Calculated properties

amorphous InGaZnO₄ quenched at 270 K/ps, O atom (bonded to 1 In and 2 Ga; 3.17 Å from the defect) at an O vacancy (charge +2; the missing O was bonded to 1 In, 1 Ga and 2 Zn; nearest metals In at 2.2 Å, Ga at 2.4 Å, Zn at 2.4 Å, Zn at 2.5 Å and In at 3.6 Å) by r²SCAN (remark: such values missed their lab check; a learned potential made the glass) -> C_Q(¹⁷O) 5.97 MHz, quadrupolar asymmetry 0.85
amorphous In-Ga-Zn oxide (In:Ga:Zn = 3:2:1), O atom (bonded to 2 In and 1 Zn; 2.58 Å from the defect) at interstitial H (charge +1; as a hydroxyl; nearest metals In at 2.6 Å, Ga at 2.6 Å, In at 2.8 Å, In at 3.1 Å and In at 3.1 Å) by HSE06 on r²SCAN geometries (remark: such values missed their lab check; a learned potential made the glass; includes a lasting rearrangement of the glass) -> C_Q(¹⁷O) 5.91 MHz
In-Ga-Zn oxide (amorphous, 1:2:1 metal atomic ratio), O atom (bonded to 1 In, 2 Ga and 1 Zn; 3.15 Å from the defect) at an O vacancy holding two H (charge +2; as one H on metal and a hydroxyl; the missing O was bonded to 1 Ga and 3 Zn; nearest metals Zn at 1.8 Å, Zn at 1.9 Å, Zn at 2.1 Å, Ga at 2.4 Å and In at 3.4 Å) by LAK on r²SCAN geometries (remark: such values missed their lab check; a learned potential made the glass) -> C_Q(¹⁷O) 1.41 MHz
a-In-Ga-O (cation ratio In:Ga = 3:1), O atom (bonded to 1 In and 2 Ga; 3.41 Å from the defect) at an O vacancy holding two H (charge 0; as two H on metals; the missing O was bonded to 1 In and 2 Ga; nearest metals Ga at 1.9 Å, Ga at 2.0 Å, In at 2.3 Å, In at 3.2 Å and Ga at 3.2 Å) by r²SCAN (remark: such values missed their lab check; a learned potential made the glass) -> C_Q(¹⁷O) 6.12 MHz, quadrupolar asymmetry 0.18